bare W(110) surface, reaction SiH(NMe2)3 → Si(NMe2)3* + H* (SiH(NMe2)3 = tris(dimethylamino)silane) at a full inhibitor layer of aniline (bound by aniline → C6H6N* + ½ H2; 2.0 per nm²), less one molecule per cell,, supercell area 1.48 nm², p_gas = 10 Pa
functional: transition-state theory on r2SCAN+rVV10
remark: not checked against measurements; from a constrained structure, not a true saddle; with estimated vibrations
base-10 logarithm of the reverse rate coefficient in s⁻¹ at 250 °C: 10.0
log10 of the reaction probability per impingement at T = 250 °C: 0.0